Calculated properties

[r2SCAN meta-GGA] Cs2KMoF6 (space group Fm-3m): ν_VRH = 0.297, polycrystalline longitudinal elastic wave velocity vl = 3.835 km/s, polycrystalline transverse sound velocity = 2.062 km/s, Debye temperature ΘD from the average sound velocity = 254.7 K
[DFT (PBEsol)] orthorhombic Mo1 N3 W1 Zr1 (space group Imm2, #44): formation energy from the elements = -0.63 eV atom⁻¹
[DFT (PBEsol)] tetragonal Ag2 Li1 Se4 Ta1 (space group I-4, #82), -1.5% [100] uniaxial strain (remark: doubtful): CBM effective mass = 0.76 m₀
[MACE-MPA-0 (machine-learned potential)] Ti6Co5Fe (space group Immm): lowest zone-center optical phonon frequency (negative if imaginary) = 102.8 cm^-1
[M11-L] trigonal C1 Si1 (space group P3m1, #156): reciprocal of the direction-averaged inverse hole effective mass = 0.600 m₀; vs expt.: C1 Si1 (phase not stated): hole mass = 1 m_e
[OFR2] tetragonal Te1 Zr3 (space group I-4, #82): D(E) averaged from about 0.4 eV below to about 0.4 eV above EF = 0.792 states/eV per atom
[r2SCAN meta-GGA] monoclinic Al4 O12 Sc1 Y3 (space group Pm, #6): volume = 10.0 A^3/atom
[vdW-DF3-opt2] orthorhombic B2 Co2 Sr1 (space group Fddd, #70): D(E) averaged from about 0.2 eV below to about 0.2 eV above EF = 0.266 states/eV per atom
[r²SCAN+D3(BJ)] HfZr3S3Se5 (space group Cm), at 2 GPa: unit cell dimension a = 24.36 Å, cell parameter along the b axis = 3.701 Å, cell parameter along the c axis = 6.391 Å, density = 5.629 g/cm³, mean nearest-neighbour distance = 2.590 Å, distance from zirconium to the closest atom in its first coordination shell = 2.545 Å
[r2SCAN meta-GGA] VRe (space group R-3m): D(E) averaged from about 0.2 eV below to about 0.2 eV above EF = 0.741 states/eV per atom, average Fermi velocity = 5.570 10⁵ m/s, ΔE relative to Imma = 387.2 meV per atom
[DFT-LDA] trigonal Ba3 Fe2 O9 Ru1 (space group P-3m1, #164): calculated electronic band gap = 0.00 eV
[r2SCAN meta-GGA] Zr2WRu3Si3 (space group Amm2): formation energy from the elements = -0.75 eV atom⁻¹